Li2BaSnO4 in I-42m was studied in MACE-MPA-0 (machine-learned potential), where its G_VRH equals 29.48 GPa, its VRH Young's modulus equals 77.10 GPa, its elastic stiffness coefficient c11 equals 121.8 GPa, its elastic stiffness coefficient c12 equals 50.29 GPa, its elastic stiffness coefficient c13 equals 44.53 GPa and its elastic stiffness coefficient c33 equals 88.31 GPa. Within PBEsol, InAl3As3Bi in P3m1 is found to have a G_VRH of 27.33 GPa, a VRH Young's modulus of 70.85 GPa, an elastic stiffness coefficient c11 of 96.18 GPa, an elastic stiffness coefficient c12 of 44.18 GPa, an elastic stiffness coefficient c13 of 31.10 GPa and an elastic stiffness coefficient c33 of 116.9 GPa. Within PBEsol, In2GaAsPSb in #8 is found to have a G_VRH of 29.48 GPa, a VRH Young's modulus of 75.46 GPa, a Poisson's ratio (Hill) of 0.280, a Vickers hardness (empirical model) of 4.452 GPa, a longitudinal acoustic velocity (polycrystalline average) of 4.239 km s⁻¹ and a polycrystalline shear wave velocity of 2.344 km s⁻¹. Within SevenNet-0+D3(BJ) (machine-learned potential), Al4PAs2Sb in I-4 is found to have a G_VRH of 29.30 GPa, a VRH Young's modulus of 77.89 GPa, an elastic stiffness coefficient c11 of 101.6 GPa, an elastic stiffness coefficient c12 of 61.65 GPa, an elastic stiffness coefficient c13 of 62.87 GPa and an elastic stiffness coefficient c33 of 106.0 GPa. the Hf-Pd-Al compound Hf2PdAl3 in #166 was studied in MACE-MPA-0 (machine-learned potential), where its G_VRH equals 80.66 GPa, its VRH Young's modulus equals 201.9 GPa, its elastic stiffness coefficient c11 equals 250.3 GPa, its elastic stiffness coefficient c12 equals 80.08 GPa, its elastic stiffness coefficient c13 equals 85.11 GPa and its elastic stiffness coefficient c33 equals 220.3 GPa. Cd5S4Se in I-4 was studied in Stillinger-Weber (force field), where its G_VRH equals 39.27 GPa, its VRH Young's modulus equals 96.57 GPa, its elastic stiffness coefficient c11 equals 107.5 GPa, its elastic stiffness coefficient c12 equals 33.47 GPa, its elastic stiffness coefficient c13 equals 37.50 GPa and its elastic stiffness coefficient c33 equals 103.5 GPa. Within PBEsol, In3Al2As3Bi2 in R3m is found to have a G_VRH of 23.47 GPa, a VRH Young's modulus of 60.80 GPa, an elastic stiffness coefficient c11 of 85.69 GPa, an elastic stiffness coefficient c12 of 32.70 GPa, an elastic stiffness coefficient c13 of 28.46 GPa and an elastic stiffness coefficient c33 of 94.76 GPa. Within PET-OMAD-S (machine-learned potential), Hg5S4Te in I-4m2 is found to have a G_VRH of 13.21 GPa, a VRH Young's modulus of 36.60 GPa, an elastic stiffness coefficient c11 of 77.73 GPa, an elastic stiffness coefficient c12 of 34.66 GPa, an elastic stiffness coefficient c13 of 48.00 GPa and an elastic stiffness coefficient c33 of 61.53 GPa.